Simulation summary

Ge_In (site 4 of 4) in In4Au3SnBi in P3m1, No. 156 (1 in 16) was studied in r2SCAN, where its mean density of states in a window of roughly ±0.4 eV centred on EF equals 0.335 states/eV per atom. Within HSE06, Hf_Zr in ZrIr2Ni in P4/mmm, No. 123 (25% Hf) is found to have a mean density of states in a window of roughly ±0.4 eV centred on EF of 0.529 states/eV per atom.